Computed values

| compound | case | theory | remark | result |
|---|---|---|---|---|
| bare Ru(0001) | reaction RuO4 → RuO3* + O* at a full inhibitor layer of butanethiol (bound by BuSH → C4H9S* + ½ H2; 5.7 per nm²), 1.57 nm² cell | optB88-vdW//r2SCAN+rVV10 | not checked against measurements; the inhibitors move aside, over an unknown barrier | ΔE_rxn (separated reactants → adsorbed products) -2.91 eV |
| monolayer MoS2, with one top S in 16 missing | etch step O3(g) → O (on 3 Mo) + O2 (near the surface, with no covalent bond to it) (O3 breaking its O-O bond), 1.40 nm² slab cell | rev-vdW-DF2//r2SCAN+rVV10 | not checked against measurements | reaction energy with the separated reactants as the zero of energy -5.66 eV |
| reaction COH* → OH* + C* on Si-terminated hexagonal MoSi2(10-11) | - | r2SCAN+rVV10//rev-vdW-DF2 | not checked against measurements | ΔE_rxn (species adsorbed separately) -1.75 eV |
| NH₃* + O* → NH₂* + OH* on Ru/Si-terminated CsCl-type RuSi(110) | - | rev-vdW-DF2 | not checked against measurements | ΔE_rxn (species adsorbed separately) 0.51 eV |